Task: estimate the r2SCAN+rVV10 result for Zr2Pb2C (space group P-3m1).
Answer: volume 22.1 Å³ per atom

Q: What does r2SCAN give for RuTh$_{2}$Zn (space group Amm2)?
A: The volume is 23.8 Å³ per atom.

Q: What does r2SCAN, from the optical spectrum give for GeTiY (space group P4/nmm)?
A: The plasma energy of the free electrons is 2.79 eV.

Task: estimate the PBEsol result for BeIrRhSi (space group F-43m).
Answer: volume 11.6 Å³ per atom

Q: What does Boltzmann equation in r2SCAN give for Nd$_{3}$NbO$_{7}$ (space group C222$_{1}$, No. 20) (temperature: 300)?
A: The mean lattice thermal conductivity in r2SCAN at 300 K is 2.77 W/(m K), the lattice thermal conductivity in its worst direction at 300 K by the Boltzmann equation in r2SCAN is 1.94 W/(m K), the ratio of the best direction's lattice thermal conductivity to the worst's at 300 K by the Boltzmann equation in r2SCAN is 2.03, the mean width of the phonons, as a share of their frequency, in r2SCAN at 300 K is 3.5 % and the share of the lattice thermal conductivity that is tunnelling between modes at 300 K by the Boltzmann equation in r2SCAN is 21 %.

Task: estimate the anisotropic Eliashberg theory in PBEsol result for ScSnZr$_{2}$ (space group P4/mmm).
Answer: superconducting temperature by anisotropic Eliashberg theory 6.9 K

Q: What does r2SCAN give for ordered Mg$_{0.5}$Zn$_{0.5}$Te (space group F-43m)?
A: The density-of-states mass of the electrons is 0.147 mₑ, the electron mass in the lightest direction is 0.154 mₑ, the electron mass in the heaviest direction is 0.154 mₑ, the electrons' distance to the next band at their edge is 0.69 eV, the density-of-states mass of the holes is 2.304 mₑ and the hole mass in the lightest direction is 0.716 mₑ.

Task: estimate the r2SCAN result for Au$_{2}$SnZn$_{2}$ (space group I4/mmm).
Answer: width of the hyperbolic range of photon energy 0.00 eV, chroma C* 0.00, lightness L* 88, redness a* 0.00, yellowness b* 0.00 and least plasma energy over polarisations 5.12 eV